Calculated properties

Task: estimate the r²SCAN on r²SCAN+rVV10 geometries result for a surface Mo atom (bonded to O and 10 Mo, and to F of the adsorbate; 1.1 Å below the adsorbate-free surface's top heavy atom; one of 2 alike) beside adsorbed atomic F on Mo(110), with half a layer of O in threefold hollows (2×1) (coverage 0.89 per nm²).
Answer: ground-state q_Bader(Mo) 0.52 e, Bader charge on core-ionised Mo, counting the hole's positive charge 0.09 e and difference between the highest and lowest initial-state Mo 3d5/2 shifts of like atoms 0.12 eV